First-principles data

| Crystal | System | Method | Remark | Initial-state chemical shift of the O 1s binding energy from its mean in the defect-free film [eV] | Initial-state O 1s core-level shift (CLS) from the same atom's binding energy in the pristine structure [eV] |
|---|---|---|---|---|---|
| InGaZnO₄ (amorphous, low density, 4.75 g/cm³) | O atom (bonded to 1 In and 3 Zn; 3.19 Å from the defect) at an O vacancy holding one H (charge -1; as H on metal; the missing O was bonded to 2 In and 1 Ga; nearest metals Ga at 1.9 Å, In at 2.0 Å, In at 2.2 Å, Zn at 3.3 Å and Zn at 3.4 Å) | r²SCAN | not checked against measurements; a learned potential made the glass; the structure isn't a minimum in HSE06; metals trap two of the electrons, and in HSE06 such forms are almost never as stable as charge +1; without the cell's charged background, about 0.2 eV higher per unit of positive charge; with the core hole its sign may differ | -0.29 | -0.11 |